compound, space group, case, functional, remark, result
4H-silicon carbide, "P6_3mc, hexagonal", "molybdenum incorporated on the silicon sublattice, 4H, Si(k) site, q = +1, S = 1/2, approx. Cs symmetry", r²SCAN on HSE06 geometries, -, total spin population on the C atoms 0.09 electrons; total spin population on the Mo atoms 0.77 electrons; total spin population on the Si atoms 0.14 electrons
C, Fd-3m, "Ga on C's site, charge 0, spin 1/2, about C3v symmetry", DD-PBE0 on HSE06 geometries, -, total spin population on the C atoms 0.92 electrons; total spin population on the Ga atoms 0.08 electrons
monoclinic hafnia, -, "tin incorporated on the hafnium sublattice adjacent to carbon incorporated on the oxygen sublattice, charge state +1, total spin 1/2, O site with CN = 3 (avg. O–Hf 2.08 Å), point group ≈ C1", HSE06 hybrid DFT, this charge is never the stable one, total spin population on the C atoms 0.69 electrons; total spin population on the Hf atoms 0.10 electrons; total spin population on the O atoms 0.21 electrons; total spin population on the Sn atoms -0.01 electrons